Compound; Space group; Theory; Result
Cu6AgAu6; I4/mmm, no. 139; r2SCAN; r.m.s. velocity on the Fermi surface 11.01 10⁵ m/s
PtGa4; Im-3m, no. 229; r2SCAN; "r.m.s. velocity on the Fermi surface 10.00 10⁵ m/s; ħω_p,a 7.79 eV; intraband plasma frequency for b-axis polarisation 7.79 eV; ωp (E ∥ c) 7.79 eV"
α-Ta5Si3; I4/mcm, no. 140; r2SCAN; "r.m.s. velocity on the Fermi surface 5.35 10⁵ m/s; ħω_p,a 3.91 eV; intraband plasma frequency for b-axis polarisation 3.91 eV; ωp (E ∥ c) 4.02 eV"